First-principles data

Sc5Rh6In (Cmmm)
functional: DFT (r2SCAN)
unscreened plasma energy of free electrons: 3.25 eV
lowest plasmon: 11.80 eV
plasmonic quality −ε1/ε2 at 633 nm: 0.35
sunlight absorbed by an opaque piece: 43 %
daylight through a 10 nm film: 40 %
width of hyperbolic range: 0.00 eV

Pd3AuSn6 (#166)
functional: DFT (r2SCAN)
unscreened plasma energy of free electrons: 5.77 eV
least unscreened plasma energy over polarisations: 4.53 eV
lowest plasmon: 13.29 eV
plasmonic quality −ε1/ε2 at 633 nm: 0.34
sunlight absorbed by an opaque piece: 30 %
daylight through a 10 nm film: 16 %

Hf4ON (I41md)
functional: DFT (r2SCAN)
unscreened plasma energy of free electrons: 3.66 eV
least unscreened plasma energy over polarisations: 2.93 eV
lowest plasmon: 16.76 eV
sunlight absorbed by an opaque piece: 50 %
daylight through a 10 nm film: 35 %
width of hyperbolic range: 0.00 eV

CsV2TeO8 (P-3)
functional: DFT (r2SCAN)
unscreened plasma energy of free electrons: 1.08 eV
least unscreened plasma energy over polarisations: 0.05 eV
lowest plasmon: 0.55 eV
interband onset: 1.22 eV
width of clear window above plasmon: 0.67 eV
sunlight absorbed by an opaque piece: 81 %

MoPt6Ga (#123)
functional: DFT (r2SCAN)
unscreened plasma energy of free electrons: 3.32 eV
least unscreened plasma energy over polarisations: 2.55 eV
sunlight absorbed by an opaque piece: 38 %
daylight through a 10 nm film: 10 %
width of hyperbolic range: 0.00 eV
mean interband ε2 from 800 to 2500 nm: 43

Ca2Pd6As2P3 (I4/mmm)
functional: DFT (r2SCAN)
unscreened plasma energy of free electrons: 4.43 eV
least unscreened plasma energy over polarisations: 3.95 eV
lowest plasmon: 17.05 eV
sunlight absorbed by an opaque piece: 47 %
daylight through a 10 nm film: 36 %
width of hyperbolic range: 0.00 eV

TaVW3 (#63)
functional: DFT (r2SCAN)
unscreened plasma energy of free electrons: 6.62 eV
least unscreened plasma energy over polarisations: 5.83 eV
lowest plasmon: 15.37 eV
plasmonic quality −ε1/ε2 at 633 nm: 0.08
sunlight absorbed by an opaque piece: 36 %
daylight through a 10 nm film: 19 %

La2ScAu3Al4 (#115)
functional: DFT (r2SCAN)
unscreened plasma energy of free electrons: 3.54 eV
least unscreened plasma energy over polarisations: 2.23 eV
lowest plasmon: 13.15 eV
plasmonic quality −ε1/ε2 at 633 nm: 0.23
sunlight absorbed by an opaque piece: 42 %
daylight through a 10 nm film: 29 %

SrMgZn (#129)
functional: DFT (r2SCAN)
unscreened plasma energy of free electrons: 4.96 eV
least unscreened plasma energy over polarisations: 2.66 eV
lowest plasmon: 10.30 eV
plasmonic quality −ε1/ε2 at 633 nm: 1.1
sunlight absorbed by an opaque piece: 28 %
daylight through a 10 nm film: 40 %

Sc4PbC2S (#187)
functional: DFT (r2SCAN)
unscreened plasma energy of free electrons: 3.74 eV
least unscreened plasma energy over polarisations: 0.27 eV
lowest plasmon: 14.26 eV
interband onset: 0.70 eV
sunlight absorbed by an opaque piece: 56 %
daylight through a 10 nm film: 34 %

Rb3Sr(BO3)2 (P-3m1)
functional: DFT (r2SCAN)
unscreened plasma energy of free electrons: 0.84 eV
least unscreened plasma energy over polarisations: 0.17 eV
lowest plasmon: 0.55 eV
interband onset: 0.91 eV
width of clear window above plasmon: 0.36 eV
sunlight absorbed by an opaque piece: 93 %

HoRhGe (#62)
functional: DFT (r2SCAN)
unscreened plasma energy of free electrons: 3.08 eV
least unscreened plasma energy over polarisations: 2.63 eV
lowest plasmon: 16.30 eV
sunlight absorbed by an opaque piece: 50 %
daylight through a 10 nm film: 29 %
width of hyperbolic range: 0.00 eV

LaAgZnAl2 (I-4m2)
functional: DFT (r2SCAN)
unscreened plasma energy of free electrons: 5.38 eV
least unscreened plasma energy over polarisations: 5.12 eV
lowest plasmon: 12.79 eV
sunlight absorbed by an opaque piece: 41 %
daylight through a 10 nm film: 24 %
width of hyperbolic range: 0.00 eV

Co3IrGa4 (#139)
functional: DFT (r2SCAN)
unscreened plasma energy of free electrons: 4.62 eV
least unscreened plasma energy over polarisations: 3.83 eV
lowest plasmon: 20.06 eV
sunlight absorbed by an opaque piece: 47 %
daylight through a 10 nm film: 29 %
width of hyperbolic range: 0.00 eV

SrPdZnSi2 (I-4m2)
functional: DFT (r2SCAN)
unscreened plasma energy of free electrons: 5.15 eV
least unscreened plasma energy over polarisations: 5.03 eV
lowest plasmon: 14.28 eV
sunlight absorbed by an opaque piece: 47 %
daylight through a 10 nm film: 37 %
width of hyperbolic range: 0.00 eV

Ca4Au3Ga (#25)
functional: DFT (r2SCAN)
unscreened plasma energy of free electrons: 3.58 eV
least unscreened plasma energy over polarisations: 2.81 eV
lowest plasmon: 10.76 eV
plasmonic quality −ε1/ε2 at 633 nm: 0.98
sunlight absorbed by an opaque piece: 36 %
daylight through a 10 nm film: 50 %

Pd2CuAu (#160)
functional: DFT (r2SCAN)
unscreened plasma energy of free electrons: 6.06 eV
least unscreened plasma energy over polarisations: 5.35 eV
plasmonic quality −ε1/ε2 at 633 nm: 0.57
sunlight absorbed by an opaque piece: 32 %
daylight through a 10 nm film: 25 %
width of hyperbolic range: 0.00 eV

La7Sn3C2 (#65)
functional: DFT (r2SCAN)
unscreened plasma energy of free electrons: 1.91 eV
least unscreened plasma energy over polarisations: 1.85 eV
lowest plasmon: 11.93 eV
sunlight absorbed by an opaque piece: 52 %
daylight through a 10 nm film: 27 %
width of hyperbolic range: 0.00 eV

NiAuS2 (#166)
functional: DFT (r2SCAN)
unscreened plasma energy of free electrons: 2.43 eV
least unscreened plasma energy over polarisations: 1.05 eV
lowest plasmon: 19.49 eV
sunlight absorbed by an opaque piece: 59 %
daylight through a 10 nm film: 38 %
width of hyperbolic range: 0.36 eV

Y2IrCu2 (#12)
functional: DFT (r2SCAN)
unscreened plasma energy of free electrons: 3.22 eV
least unscreened plasma energy over polarisations: 2.64 eV
lowest plasmon: 13.03 eV
plasmonic quality −ε1/ε2 at 633 nm: 0.14
sunlight absorbed by an opaque piece: 42 %
daylight through a 10 nm film: 26 %

Ti4AlC2Se (#187)
functional: DFT (r2SCAN)
unscreened plasma energy of free electrons: 2.84 eV
least unscreened plasma energy over polarisations: 1.91 eV
lowest plasmon: 20.08 eV
sunlight absorbed by an opaque piece: 48 %
daylight through a 10 nm film: 29 %
width of hyperbolic range: 0.00 eV

La2Pt2Ag3 (#12)
functional: DFT (r2SCAN)
unscreened plasma energy of free electrons: 3.72 eV
least unscreened plasma energy over polarisations: 2.98 eV
lowest plasmon: 10.67 eV
sunlight absorbed by an opaque piece: 45 %
daylight through a 10 nm film: 35 %
width of hyperbolic range: 0.00 eV

NbPdP2 (#62)
functional: DFT (r2SCAN)
unscreened plasma energy of free electrons: 3.19 eV
least unscreened plasma energy over polarisations: 2.55 eV
lowest plasmon: 20.41 eV
sunlight absorbed by an opaque piece: 47 %
daylight through a 10 nm film: 25 %
width of hyperbolic range: 0.00 eV

SrZnAl3 (#119)
functional: DFT (r2SCAN)
unscreened plasma energy of free electrons: 4.59 eV
least unscreened plasma energy over polarisations: 2.98 eV
lowest plasmon: 12.56 eV
sunlight absorbed by an opaque piece: 41 %
daylight through a 10 nm film: 17 %
width of hyperbolic range: 0.00 eV

TaNiB (#11)
functional: DFT (r2SCAN)
unscreened plasma energy of free electrons: 2.01 eV
least unscreened plasma energy over polarisations: 1.49 eV
lowest plasmon: 22.05 eV
sunlight absorbed by an opaque piece: 46 %
daylight through a 10 nm film: 18 %
width of hyperbolic range: 0.00 eV

Sc2AgAl (#225)
functional: DFT (r2SCAN)
unscreened plasma energy of free electrons: 3.42 eV
lowest plasmon: 12.62 eV
plasmonic quality −ε1/ε2 at 633 nm: 0.01
sunlight absorbed by an opaque piece: 49 %
daylight through a 10 nm film: 32 %
mean interband ε2 from 800 to 2500 nm: 20

Cu8Ga2Si (#12)
functional: DFT (r2SCAN)
unscreened plasma energy of free electrons: 7.57 eV
least unscreened plasma energy over polarisations: 7.20 eV
lowest plasmon: 16.89 eV
plasmonic quality −ε1/ε2 at 633 nm: 0.92
sunlight absorbed by an opaque piece: 25 %
daylight through a 10 nm film: 32 %

Zr2RuZn3 (#166)
functional: DFT (r2SCAN)
unscreened plasma energy of free electrons: 4.13 eV
least unscreened plasma energy over polarisations: 4.03 eV
lowest plasmon: 15.84 eV
plasmonic quality −ε1/ε2 at 633 nm: 0.06
sunlight absorbed by an opaque piece: 39 %
daylight through a 10 nm film: 22 %

Nb2RhAu (#123)
functional: DFT (r2SCAN)
unscreened plasma energy of free electrons: 6.10 eV
least unscreened plasma energy over polarisations: 5.88 eV
lowest plasmon: 13.17 eV
plasmonic quality −ε1/ε2 at 633 nm: 0.45
sunlight absorbed by an opaque piece: 34 %
daylight through a 10 nm film: 20 %

YMgZnIn (F-43m)
functional: DFT (r2SCAN)
unscreened plasma energy of free electrons: 4.22 eV
lowest plasmon: 12.15 eV
sunlight absorbed by an opaque piece: 36 %
daylight through a 10 nm film: 15 %
mean interband ε2 from 800 to 2500 nm: 50

CaZrPt2Ga2 (#164)
functional: DFT (r2SCAN)
unscreened plasma energy of free electrons: 4.45 eV
least unscreened plasma energy over polarisations: 4.01 eV
lowest plasmon: 13.42 eV
sunlight absorbed by an opaque piece: 47 %
daylight through a 10 nm film: 34 %
width of hyperbolic range: 0.00 eV

AgInGa2 (#12)
functional: DFT (r2SCAN)
unscreened plasma energy of free electrons: 8.12 eV
least unscreened plasma energy over polarisations: 7.34 eV
lowest plasmon: 11.99 eV
plasmonic quality −ε1/ε2 at 633 nm: 0.90
sunlight absorbed by an opaque piece: 19 %
daylight through a 10 nm film: 12 %